Computed values

## amorphous SiO₂ with an OH coverage of 4.1 nm⁻², etch step (*O)3Si(OH) + COF2(g) → (*O)3SiF + COF(OH)(g) (COF2 replacing OH), at a site where one Si atom starts bonded to O at 1.59, O at 1.61, O at 1.64, O at 1.65 Å, 1.45 nm² cell
transition-state theory on ωB97M-V//r²SCAN+rVV10 results
remark: r2SCAN+rVV10 missed its lab check on barriers; one patch of a glass that a learned potential made; one site of one small amorphous model; the surface is metastable, as it has a lower form
log10 of the rate of crossing the barrier in s⁻¹ (from the gas at 1 Torr, per free site, 25 °C): -17.5
log10 of the rate of crossing the barrier in s⁻¹ (from the gas at 1 Torr, per free site, 250 °C): -10.0
log10 of the rate of crossing the barrier in s⁻¹ (from the gas at 1 Torr, per free site, 600 °C): -5.8
log10 of the rate constant of crossing the barrier in s⁻¹ (from the adsorbed state, 25 °C): -13.4
log10 of the rate constant of crossing the barrier in s⁻¹ (from the adsorbed state, 250 °C): -2.9
log10 of the rate constant of crossing the barrier in s⁻¹ (from the adsorbed state, 600 °C): 2.7

## Si(100)-(2×1):H with one H on each dimer atom, etch step (*Si)2(*SiH)SiH + HBr(g) → (*Si)2SiHBr + *SiH2 (HBr breaking the Si-Si dimer bond), 1.18 nm² cell
transition-state theory on RPBE//r²SCAN+rVV10 results
remark: r2SCAN+rVV10 missed its lab check on barriers
log10 of the rate of crossing the barrier in s⁻¹ (from the gas at 1 Torr, per free site, 25 °C): -21.2
log10 of the rate of crossing the barrier in s⁻¹ (from the gas at 1 Torr, per free site, 250 °C): -10.8
log10 of the rate of crossing the barrier in s⁻¹ (from the gas at 1 Torr, per free site, 600 °C): -5.1